Calculated properties

HSE06 ΔSCF on r²SCAN+rVV10 geometries predicts that a surface Al atom (bonded to F and 3 N; 1.7 Å below the adsorbate-free surface's top heavy atom; one of 2 alike) beside reacted GaMe3 (split into C2H6Ga (on Al and F) and CH3 (on Al)) on AlN(0001) with a 3:4 ratio of adsorbed F to top-layer Al (coverage 1.00 × 10¹⁴ cm⁻²) (remark: its lab check passed, but had no case like this; the slab has an unscreened polarization field; the slab's own field lowers the top's lines by roughly 0.55 eV against the substrate's; other products may be lower) has an Al 2p3/2 CLS relative to the substrate component of -0.52 eV.
HISS predicts that a Si dangling bond (backed by two N and one O) with added O near the interface of Si4O5N2 on Si(001) (in the amorphous Si4O5N2, 4.1 Å away from interface 1) (remark: one site in one model; the site was built around H, so may be tight; a lower structure may be missing; the passivant also bonds to other atoms; its rebonding leaves an atom further out short of a bond; not checked against measurements) has a reaction energy ΔE for passivation with a reservoir of O2 molecules (Fermi level in the middle of the silicon band gap, negative when exothermic) of -4.00 eV and a ΔE_r of passivation by H2O releasing H2 (ΔE_r < 0 exothermic), E_F = midgap of Si of -1.24 eV.
DFT-LDA predicts that Pca2₁ HfO2 with 12.5% Gd on cation sites and 6.25% F on anion sites (fully relaxed Hf28Gd4O60F4 supercell, one special quasi-random structure) has a one third of the trace of the static dielectric tensor at fixed strain of 20.7, a static dielectric constant along the long a axis at fixed strain of 18.7, a static dielectric tensor component ε_22 at constant strain of 22.1 and an ε_c at fixed strain (static, polar axis) of 21.5.
r²SCAN+rVV10 gives a surface O atom (bonded to 4 La; 1.3 Å below the adsorbate-free surface's top heavy atom; one of 2 alike) beside reacted Si2Cl6 (split into Cl4Si2 (on La and O) and 2 × Cl (on La)) on unfunctionalized (0001) face of hexagonal La2O3 (coverage 0.83 × 10¹⁴ cm⁻²) (remark: other products may be lower) a shortest O–La bond length of 2.34 Å and a longest O–La bond length of 2.38 Å.
ωB97M-V//ωB97X-D3(BJ) predicts that the gas-phase dissociation VCl3(OtBu)⁺ → VCl3 + OtBu⁺ (rearranged) (remark: not checked against measurements) has a dissociation energy at 0 K of 0.61 eV.
LDA on r²SCAN+rVV10 geometries predicts that a wurtzite-phase Al0.86B0.14N (0001) layer between two grounded W-terminated WN (0001) contacts (film 8 cation planes thick, ordered alloy with zigzag chains of the rarer cation, NiAs-type WN electrodes strained to fit it, single polarization domain) (remark: the same calculation in HSE06 missed its lab check; the electrode is strained by up to 5.5%; an interface reacted) has a Φ_n (P pointing away from the interface) of 1.93 eV, a conduction-band offset from the electrode Fermi level (P toward the interface) of 2.20 eV, a hole Schottky barrier height with polarization pointing away from the interface of 2.61 eV and a hole injection barrier at the electrode to which the polarization points of 2.33 eV.
HSE06 ΔSCF on r²SCAN+rVV10 geometries gives a surface Hf atom (bonded to 6 O, and to F of the adsorbate; 1.6 Å below the adsorbate-free surface's top heavy atom; one of 2 alike) beside intact adsorbed TaF5 on hydroxylated m-HfO2(-111) with terminal and bridging OH coverages of 2.3 and 2.3 nm⁻² (coverage 0.76 × 10¹⁴ cm⁻²) (remark: its lab check passed, but had no case like this; partly dissociated, with a bond stretched by over 18%; a bond of the surface opens; less sure for a transition metal in a compound) a Hf 4f7/2 CLS relative to the substrate component of 0.43 eV.
LAK on r²SCAN geometries predicts that an O atom (bonded to 2 Ga and 1 Zn; 3.83 Å from the defect) at interstitial H (charge -1; as a hydroxyl; nearest metals Zn at 2.3 Å, In at 2.6 Å, In at 2.6 Å, Zn at 2.9 Å and In at 3.0 Å) in amorphous In-Ga-Zn oxide (In:Ga:Zn = 4:1:1) (remark: such values missed their lab check; a learned potential made the glass; it may ionize in a larger cell; metals trap two of the electrons, and in HSE06 such forms are almost never as stable as charge +1) has a ¹⁷O quadrupolar coupling constant C_Q of 5.59 MHz.
G0W0@ωB97X-D3(BJ)//ωB97X-D3(BJ) predicts that gaseous Rh(CO)(PMe3) (name: carbonyl(trimethylphosphine)rhodium) (remark: not checked against measurements) has a binding energy of occupied level 1, counted from the highest, with levels of like energy grouped of 6.5 eV, a binding energy of occupied level 2, counted from the highest, with levels of like energy grouped of 7.1 eV, a binding energy of occupied level 3, counted from the highest, with levels of like energy grouped of 7.8 eV, a binding energy of occupied level 4, counted from the highest, with levels of like energy grouped of 7.9 eV, a binding energy of occupied level 5, counted from the highest, with levels of like energy grouped of 8.2 eV and a binding energy of occupied level 6, counted from the highest, with levels of like energy grouped of 8.5 eV.
optB88-vdW//rev-vdW-DF2 gives N2O* dissociation to N2* + O* on N(CH3)2/Mo(110) with 4.5 N(CH3)2 species/nm² (A = 1.12 nm²) (remark: not checked against measurements; an adsorbed state may be short-lived; it may split as it lands) an energy change of the surface reaction, each species adsorbed on its own of -3.42 eV.
B2GP-PLYP-D3(BJ)//ωB97X-D3(BJ) predicts that gaseous Co(CO)(NO)(N2) (name: carbonyl(dinitrogen)(nitrosyl)cobalt) (remark: not checked against measurements; this method's vertical and adiabatic electronic energies are in an impossible order, so at least one is poor) has a vertical electron affinity (VEA) of 0.78 eV.
TASK gives Ga at the Si site near the SiO2-on-Al0.25Ga0.75N polar-face interfaces (interface 1, a-SiO2 on the metal face of Al0.25Ga0.75N(0001), 2.3 Å into the SiO2, site coordinated by 4 O) (remark: one site in one model; includes a wider rearrangement of the stack; involves a charge at which the stack's own anions bond to each other; not converged with the cell's size; the same calculation in HSE06 missed its lab check) a Hubbard U of the defect level, U_eff, with q = 0 as the middle charge state of -0.01 eV.
r2SCAN meta-GGA gives the recoil ejection of OH from the surface of hydroxylated monoclinic ZrO2 (001) surface with a bridging-OH density of 7.5 nm⁻² (OH with 2 O-Zr bonds to the surface given a translational kick straight out along the normal, its O starting 0.48 Å under the highest atom, in a 1.07 nm² cell at 0 K) (remark: not checked against measurements) a single-point removal energy of neutral OH with no geometry optimization of 5.81 eV.
RPBE//r²SCAN+rVV10 gives the reaction SnH4* → Sn vacancy + SnH4(g) at a top Sn atom (originally bonded to 5 O and 1 F) on fluorinated rutile SnO2(110), with 9.3 F per nm² (1.29 nm² cell) (remark: not checked against measurements; a state may be metastable; sensitive to the slab's thickness; the last uptake includes an O atom's return to its site) an etch product desorption energy of 0.35 eV.
rev-vdW-DF2//r²SCAN+rVV10 gives W(110) precovered with 0.5 ML O in threefold hollow sites (2×1), with 14.2 F/nm² then adsorbed (cell area 1.13 nm²) (remark: a rebuilt layer, which a real surface needn't reach; r2SCAN+rVV10 missed its lab check on level shifts) an E_vac − E_F of 6.39 eV and a work function change upon surface modification of 1.13 eV.
a mean-field microkinetic model on r²SCAN+rVV10//rev-vdW-DF2 (worse than guessing on published processes) gives deposition of rhodium on Rh(100) by thermal ALD cycles of Rh(CF3COCHCOCF3)(CO)2/Si2H6 (doses: 10 Pa for 2 s then 100 Pa for 10 s, with 5 s purges, hfac: hexafluoroacetylacetonate) (remark: this model missed its lab check; the model has no sink for the precursor's carbon, so any that stays limits growth; no growth of Rh, with solid SiO2 favoured; that may be false, as this functional puts deposition too far uphill) a net Rh growth per cycle at 100 °C of 0.00 atoms/nm².